Calculated properties

| compound | space group | theory | remark | E$_{form}$ [eV/atom] |
|---|---|---|---|---|
| Ni$_{2}$Cu$_{2}$AlIn$_{3}$ | I4mm | DFT (PBE) | - | -0.07 |
| Cs2Se3 | Cmc21 | revTPSS | doubtful: it includes the strain energy of another functional's geometry | -0.90 |
| InAl$_{3}$C$_{3}$ | P$\bar{6}$m2 | PET-OMAD-S (machine-learned potential) | - | 0.32 |
| hafnium(IV) telluride | P$\bar{3}$m1 | SCAN | doubtful: it includes the strain energy of another functional's geometry | -0.86 |
| ordered Ge$_{0.5}$Si$_{0.5}$O$_{2}$ | P2$_{1}$/c | DFT (PBEsol) | - | -2.29 |
| GePb$_{2}$ | I$\bar{4}$m2 | PW91 | doubtful: it includes the strain energy of another functional's geometry | 0.25 |
| HfMn$_{3}$Fe$_{3}$Si$_{6}$ | P2 | DFT (PBEsol) | not the ground state | -0.58 |
| TaSnS$_{4}$ | P2/m | DFT-LDA | doubtful: it includes the strain energy of another functional's geometry | -0.80 |